{"formula": "monoclinic Cu₂CdIn₂Se₅", "sg": "Cm", "case": "+0.8% biaxial strain parallel to (001)", "xc": "r2SCAN", "longest In bond length in the first coordination shell [Å]": 2.654, "εzz (z normal to the (001) plane) [%]": -1.022}
{"formula": "monoclinic ordered Al₀.₅In₀.₅Bi₂Se₄", "sg": "P2/m", "case": "under uniaxial strain of +2% in the [100] direction", "xc": "r2SCAN", "longest In bond length in the first coordination shell [Å]": 2.829, "average Poisson strain [%]": -0.765}
{"formula": "monoclinic In₄GaAlAs₆", "sg": "Cm", "case": "-0.8% biaxial strain parallel to (001)", "xc": "r2SCAN", "longest In bond length in the first coordination shell [Å]": 2.629, "εzz (z normal to the (001) plane) [%]": 0.515}
{"formula": "orthorhombic LuNiIn₂", "sg": "Cmcm", "case": "-1.2% biaxial strain parallel to (001)", "xc": "r2SCAN", "longest In bond length in the first coordination shell [Å]": 3.340, "εzz (z normal to the (001) plane) [%]": 1.448}
{"formula": "monoclinic In₃Al₃As₄P₂", "sg": "Cm", "case": "at a pressure of 0.5 GPa", "xc": "r2SCAN", "longest In bond length in the first coordination shell [Å]": 2.669, "volume change [%]": -0.700}
{"formula": "monoclinic Sr₄Ni₃PdIn₄", "sg": "Pm", "case": "+1% biaxial strain parallel to (010)", "xc": "r2SCAN", "longest In bond length in the first coordination shell [Å]": 2.929, "εzz (z normal to the (010) plane) [%]": -1.169}
{"formula": "orthorhombic strontium indate (SrIn₂O₄)", "sg": "Ama2", "xc": "r2SCAN", "longest In bond length in the first coordination shell [Å]": 2.076}
{"formula": "orthorhombic Hf₃InO", "sg": "Cmcm", "xc": "r2SCAN", "longest In bond length in the first coordination shell [Å]": 3.264}
{"formula": "orthorhombic IrIn₂BiO₈", "sg": "Cmmm", "case": "-1.6% biaxial strain parallel to (001)", "xc": "r2SCAN", "longest In bond length in the first coordination shell [Å]": 2.152, "εzz (z normal to the (001) plane) [%]": 1.106}
{"formula": "orthorhombic In₂Te", "sg": "Cmcm", "case": "at a pressure of 1 GPa", "xc": "r2SCAN", "longest In bond length in the first coordination shell [Å]": 3.165, "volume change [%]": -3.044}
{"formula": "LaInHgS3", "sg": "Cmcm", "case": "-0.5% uniaxial strain along [100]", "xc": "r2SCAN", "longest In bond length in the first coordination shell [Å]": 3.222, "average Poisson strain [%]": 0.154}
{"formula": "triclinic InSeCl₇", "sg": "P1", "xc": "HSE06+D3", "longest In bond length in the first coordination shell [Å]": 2.397}